r2SCAN meta-GGA gives a Ge dangling bond (backed by two Si and one Ge) with N in place of the Ge near the interface of SiO2 on relaxed Si0.25Ge0.75(001) (depth in Si0.25Ge0.75 = 0.9 Å, relative to interface 1) (remark: one site in one model; shallow levels aren't counted) a stable charge state across the Si0.25Ge0.75 band gap of 0.00 e.